DFT results

Calculations on Ca on Al's site next to Cl on O's site in α-Al2O3 (R-3c) (charge 0, atom: Ca with 6 O at 2.02 to 2.85 Å and 1 Cl at 2.49 Å, part of the defect) with DFT (r2SCAN) yield a ground-state partial charge on calcium from Bader analysis of 1.49 e.

With HSE06 on r2SCAN geometries, we obtain for a Zn atom (bonded to 5 O; 3.17 Å from the defect) at an O vacancy holding one H (charge +1; as H on metal; the missing O was bonded to 1 In and 3 Zn; nearest metals Zn at 1.7 Å, Zn at 2.2 Å, In at 2.2 Å, Zn at 2.5 Å and Zn at 3.2 Å) in amorphous In-Zn oxide (In:Zn = 1:3) (remark: such values missed their lab check; a learned potential made the glass) a ⁶⁷Zn NMR quadrupolar coupling parameter C_Q of 16.9 MHz.

With DFT (r2SCAN), we obtain for an O atom (bonded to 1 In and 3 Ga at 1.90 to 2.19 Å) in amorphous indium-gallium oxide (2:1 In:Ga) (non-defective cell, melt-quench realization 7) (remark: such values missed their lab check; a learned potential made the glass) a nuclear quadrupole coupling constant C_Q of ¹⁷O of 2.02 MHz and an asymmetry parameter η of the electric field gradient tensor of 0.40.

With DFT (r2SCAN), we obtain for the chlorine-on-oxygen substitutional defect in amorphous indium-gallium-zinc oxide (In:Ga:Zn molar ratio of 3:2:1) (O site, original bond lengths Ga–O 1.89 Å, Zn–O 1.94 Å, In–O 2.18 and 2.49 Å) (remark: a learned potential made the glass; not checked against measurements; one site in one model; includes a lasting rearrangement of the glass) a Fermi level, counted upwards from the conduction band minimum, at which the ion takes two electrons and parts into a neutral O vacancy and a distant ion (charge +1) of 0.91 eV.